DFT results

SOGGA run on Mo3Ru4Al (Cmmm) finished: volume = 14 Å³/atom
DFT (LDA) run on Cd3Zn4S6Se (R3m) finished: hole mass (harmonic mean over directions) = 0.327 m_e
DFT-r2SCAN run on tetragonal TiCo₂Ni (P4/mmm) (remark: doubtful) finished: volume = 12 Å³/atom
DFT-PBEsol run on tetragonal Sc₂AuO₂ (I4/mmm) finished: bulk modulus = 114 GPa
DFT-HSE06 run on cubic Al₃InAs₄ (P4̄3m), at 3 GPa finished: calculated band gap = 2.2 eV
DFT-HSE06 run on NaGeH (P21/m) finished: calculated band gap = 0.6 eV
r2SCAN+rVV10 run on monoclinic Sn₇Ge₆PbSi₂ (Pm) finished: calculated band gap = 0.0 eV
AM05 run on tetragonal CoRh₂Au (I4̄m2) finished: magnetic moment = 0.8 μB/atom